{"compound": "Sc-Fe-Cu compound Sc₆FeCu₅", "space_group": "Immm", "system": "gap: HSE06, wavelength: 193, period: 100, width: 30, height: 150", "method": "r2SCAN, with independent particles", "thin-film refractive index (n) at λ = 193 nm": 1.54, "extinction coefficient k of the film at 193 nm": 2.19}
{"compound": "LiMnVO4", "space_group": "Cmcm", "system": "gap: HSE06, wavelength: 193, period: 100, width: 30, height: 200", "method": "r2SCAN+U with the gap of HSE06, with independent particles", "thin-film refractive index (n) at λ = 193 nm": 2.16, "extinction coefficient k of the film at 193 nm": 0.97}